Computed values

crystal & space group & case & functional & remark & result \\
\hline
HgS & - & (110)-oriented slab, about 10 Å thick, with Se for the outermost S & GGA-PBEsol & - & mean distance to the nearest neighbour 2.526 Å; height between the outermost atoms 9.009 Å; distance from a replaced site to the nearest atom of the rest of the film 2.584 Å \\
(100) WGeSi surface & I4mm & 4.9 Å film & GGA-PBEsol & - & mean distance to the nearest neighbour 2.511 Å; distance between the film's outermost nuclei 3.558 Å; shortest distance between two atoms 2.419 Å \\
(110) Ni$_2$ZnCu surface & Fm$\bar{3}$m & 6.0 Å film & GGA-PBEsol & - & mean distance to the nearest neighbour 2.404 Å; distance between the film's outermost nuclei 4.113 Å; shortest distance between two atoms 2.370 Å \\
Cr2PAs & Pmn21 & (100) surface, 7.8 Å film & GGA-PBEsol & doubtful & mean distance to the nearest neighbour 2.280 Å; distance between the film's outermost nuclei 6.479 Å; shortest distance between two atoms 2.188 Å \\